Calculated properties

compound; symmetry; system; method; result
LiTiP2S6; C2, No. 5; double counting: following, kelvin: 600; PBEsol+DMFT at 600 K; magnetic-ion contribution to the states at the poorer edge of that gap 78 %
Cs2TlAgF6; R-3m, No. 166; -; r2SCAN meta-GGA; "mass density 5.67 g/cm3; energy above the convex hull of competing phases 40 meV per atom; E_coh 3.44 eV atom⁻¹"
MgCdPN3; Cc, No. 9; -; HSEsol; V/N 11.5 Å^3/atom
Sr2ZrTiO6; P21/c, No. 14; -; r2SCAN meta-GGA; calculated E_gap 3.15 eV
LiCaCoF6; C2/c, No. 15; -; r2SCAN+U; calculated lowest direct bandgap 2.49 eV
Cr2O5; I213; -; r2SCAN+U; "mass density 1.60 g/cm3; energy above the convex hull of competing phases 205 meV per atom; electronic DOS g(E_F) 0.19 per eV per atom"
Mn2AgAsSe; Cm, No. 8; element: Mn; PBEsol+U+V; "average linear-response Hubbard U 5.47 eV; average metal–ligand intersite Hubbard V from linear response 0.21 eV; fraction of d character at the top of the valence band in PBEsol+U+V 33 %"
GdNb2B2H4; Cmmm, No. 65; -; r2SCAN meta-GGA; K_0 174 GPa
BiCuF6; R-3, No. 148; -; HSE06 hybrid DFT; "calculated lowest direct bandgap 2.09 eV; mass density 4.91 g/cm3"
CaAlSiN3; Cc, No. 9; -; r2SCAN meta-GGA; K_0 182 GPa
Cs2RbBiCl6; P21/c, No. 14; -; r2SCAN+rVV10; K_0 16 GPa
NaLi3Cl4; I-42m, No. 121; -; r2SCANh; ΔE_f -2.05 eV atom⁻¹
ScSi; Pm-3m, No. 221; -; r2SCAN meta-GGA; ΔE_f -0.38 eV atom⁻¹
Li2PdTe; P63/mmc; -; DFT (PBE); "mass density 5.40 g/cm3; energy above the convex hull of competing phases 108 meV per atom; E_coh 3.02 eV atom⁻¹; electronic DOS g(E_F) 0.08 per eV per atom"
RhBC3N3(CN); Amm2, No. 38; -; r2SCAN meta-GGA; "mass density 3.01 g/cm3; energy above the convex hull of competing phases 485 meV per atom; E_coh 5.92 eV atom⁻¹"
Bi2Al2Cr2O9; Pbam; -; r2SCAN meta-GGA; ΔE_f -2.17 eV atom⁻¹
Li4PtN2; Immm, No. 71; -; r2SCAN meta-GGA; V/N 13.0 Å^3/atom
Cu2Fe3PdO8; R-3m, No. 166; -; r2SCAN meta-GGA; "mass density 5.86 g/cm3; energy above the convex hull of competing phases 99 meV per atom; E_coh 4.59 eV atom⁻¹; electronic DOS g(E_F) 0.22 per eV per atom"
KNa2VO4; I-42m, No. 121; -; r2SCAN meta-GGA; "mass density 2.78 g/cm3; E_coh 4.74 eV atom⁻¹"
Na2BiSb; P4/mmm, No. 123; -; r2SCAN+rVV10; "shear modulus G 17 GPa; Young's modulus 45 GPa"
Nb2CBi2; P-3m1, No. 164; -; r2SCAN meta-GGA; ΔE_f -0.32 eV atom⁻¹
Ba2NiF6; I4/mmm, No. 139; -; r2SCAN+U; "shear modulus G 34 GPa; Young's modulus 88 GPa"
LiMn2Cl4; P-3m1; -; r2SCAN+U+rVV10; magnetic moment per atom 0.00 μB/atom
CdI2-type NiO2; -; (0001) surface plane; HSE06, with the vacuum from r2SCAN+rVV10; "ionization potential from the HSE06 hybrid functional 9.39 eV; electron affinity (EA) from the HSE06 hybrid functional 6.91 eV"